Computed values

* trigonal intermetallic SrMgAg2Ga2 [P-3m1, No. 164]: PBEsol lowest optical phonon at the zone centre (negative if imaginary) 67.44 cm⁻¹, resistivity from phonons at 300 K (in the basal plane) 11.31 μΩ cm, resistivity from phonons at 300 K (along c) 63.25 μΩ cm, electron-phonon coupling constant λ 0.417, electrons' mean free path at 300 K 9.302 nm
* hexagonal zirconium aluminum carbide (Zr5AlC2) [P-6m2, No. 187]: PET-OMAD-S (machine-learned potential) lowest optical phonon at the zone centre (negative if imaginary) 51.04 cm⁻¹